Simulation summary

According to PET-MAD-S 1.6 (machine-learned potential), trigonal BGa3P3Sb (P3m1) has a B0 of 79 GPa.